First-principles data

RPBE//r²SCAN+rVV10 run on dimerized Si(100)-(2×1), θ(H) = 1 ML, one H on every dimer atom, reaction Si-H* + MoCl5 → Si-Cl* + MoHCl4 (ligand's swap with surface hydrogen), 1.18 nm² cell (remark: not checked against measurements) finished: reactant adsorption energy (negative if bound) = 0.50 eV, energy of the separated products relative to the separated reactants = -0.16 eV, E(adsorbed products) − E(separated reactants), before desorption = 0.20 eV, desorption energy of the gas-phase product = -0.35 eV
r²SCAN+rVV10 run on (100) surface of Si₀.₅Ge₀.₅ in the 2×1 reconstruction with one H at each end of every dimer, etch step (*Ge)(*GeH)(*Si)Si(OH) + H2O(g) → (*Ge)(*GeH)Si(OH)2 + *SiH (H2O breaking the Si-Si back bond), at the Si that starts bonded to O at 1.66, Si at 2.36, Ge at 2.40 and Ge at 2.47 Å, whose 2.36 Å bond breaks, 1.22 nm² cell (remark: not checked against measurements; one random arrangement of the alloy) finished: E_ads of the reactant (negative if bound) = -0.53 eV, energy of reaction (infinitely separated reactants to product) = -0.52 eV, reaction energy at the most favourable site found (product relative to separated reactants) = -0.58 eV